First-principles data

Within DD-r²SCAN, the $\mathrm{Va_{O}}$ defect in monoclinic hafnia in P2$_1$/c, #14 (on the O site with 4 Hf neighbours at a mean 2.20 Å, net spin 1 μB at charge +1 and 0 μB at charge 0, in a metastable form at charge +1) (remark: the host also self-traps holes; such values missed their lab check) is found to have a spectral width of the emission at T = 0 K (h⁺ capture, initial q = 0) of 0.49 eV.